Simulation summary

Task: estimate the r2SCAN+U result for TlCdMoF7 (space group Cmcm).
Answer: average Bader volume of Tl 30.5 Å³, average Bader volume of Cd 13.4 Å³, average Bader volume of Mo 10.1 Å³ and average Bader volume of F 14.4 Å³

Task: estimate the r2SCAN+U result for Cd5V3O(PO4)6 (space group C2/c).
Answer: average Bader volume of Cd 15.0 Å³, average Bader volume of V 8.0 Å³, average Bader volume of P 2.8 Å³ and average Bader volume of O 14.2 Å³

Task: estimate the r2SCAN+rVV10 result for RbHg2InI4 (space group P1).
Answer: average Bader volume of Rb 30.4 Å³, average Bader volume of Hg 41.9 Å³, average Bader volume of In 21.0 Å³ and average Bader volume of I 49.7 Å³

Task: estimate the r2SCAN+U result for Ag3CuRh2O6 (space group C2/m).
Answer: average Bader volume of Ag 18.5 Å³, average Bader volume of Cu 8.3 Å³, average Bader volume of Rh 11.4 Å³ and average Bader volume of O 10.4 Å³